Calculated properties

rev-vdW-DF2 predicts that the reaction Al(iPr-amd)(C2H5)2* → Al(iPr-amd)(C2H5)* + C2H5* on Al-terminated NiAl(100) (iPr-amd: N,N'-diisopropylacetamidinate) has an Al-C separation at the saddle point for the dissociating bond of 3.56 Å, a magnitude of the TS imaginary frequency with the slab atoms held fixed of 25 1/cm and a ΔE$_{ZPE}$‡ for the forward reaction of -0.04 eV.

rev-vdW-DF2 gives the reaction Al(MeCp)I* → AlI* + (MeCp)* on Al-terminated D023-ZrAl3(110) an Al-C separation at the saddle point for the dissociating bond of 2.51 Å, a magnitude of the TS imaginary frequency with the slab atoms held fixed of 9 1/cm, a transition-state net Bader charge of the adsorbate of -0.91 e and a ΔE$_{ZPE}$‡ for the forward reaction of -0.03 eV.